crystal & case & theory & remark & result \\
\hline
amorphous InGaZnO4 & Ga atom (with a share of the trapped electrons; neighbours O at 1.89, 1.96 and 1.96 Å; nearest metal Ga at 2.51 Å; 1.84 Å from the defect) at an O vacancy (charge 0; the missing O was bonded to 1 In and 2 Ga; nearest metals Ga at 1.6 Å, Ga at 1.8 Å, In at 2.3 Å, Zn at 2.9 Å and Zn at 3.0 Å) & HSE06 on r²SCAN geometries & such values missed their lab check; a learned potential made the glass & nuclear quadrupole coupling constant C_Q of ⁷¹Ga -27.4 MHz; EFG asymmetry parameter η 0.46 \\
gaseous BiOCl⁺ & doublet, cation of: chlorooxobismuth & ωB97X-D3(BJ) & - & zero-point energy correction 0.074 eV \\
In2O3 (cubic, Ia-3) with a substitutional F content of 9.5×10²⁰/cm³ (2.08% of O lattice sites) & regularly spaced neutral dopants, constrained to the pristine r2SCAN cell, no SO coupling & HSE06 on r²SCAN geometries & this method missed its lab check & calculated bandgap shift of the undoped host with the same number of added electrons and a uniform compensating background -0.108 eV; absorption-edge blueshift for the pristine host with as many added electrons and a uniform compensating background 1.134 eV; optical mass m_opt with the donors replaced by host atoms and jellium at the same free-electron count 0.368 mₑ; unscreened ħω_p (undoped host, same electron count, jellium background) 1.89 eV \\
clean Si(001)-2x1, rebonded SB-stepped & reaction SiHCl3(g) → SiCl3* + H* (dissociative adsorption) at two neighbouring rebonded atoms at a step's foot (bare Si and bare Si), slab model with a 4.73 nm² lateral cell & r²SCAN+rVV10 & this method missed its lab check on barriers; a structure isn't fully relaxed; the steps were kept buckled, though a level form with spins is lower in some methods & forward reaction barrier from the adsorbed state 0.09 eV; transition-state energy relative to the separated reactants -0.38 eV; activation energy of the reverse reaction 2.31 eV; effective energy barrier (largest climb from any state to any later state on the path) 0.09 eV \\